tetragonal AlInTe4Zn (I-4); r2SCAN; computed smallest direct gap 1.535 eV
C7H6N2O8 (C2); HISS; computed smallest direct gap 3.932 eV